DFT results

Calculations on tetragonal Ni<sub>2</sub>CuAl<sub>3</sub> (P4mm, No. 99) ([001] axis strained uniaxially by +2.4%) with MACE-MPA-0 (machine-learned potential) yield an elastic strain energy of 2.477 meV atom⁻¹ and a tension-positive uniaxial stress of 2.472 GPa.